Formula	System	Method	Remark	Harmonic frequency [cm^-1]
α-cristobalite SiO2(101) with 4.9 single silanols per nm²	band of the torsion of OH bonded to Si (one mode per cell) at the reacting site after the step Hf-O-H* + TiCl4 → Hf-O-TiCl3* + HCl (earlier: HfCl4 binds at O-H and loses Cl as HCl, then H2O replaces the grafted group's Cl with OH, releasing HCl (three times)), 1.6 nm² cell	r2SCAN+rVV10	such values missed their lab check in r2SCAN+rVV10; the product may have lower forms; less sure, as it couples to atoms that were held	517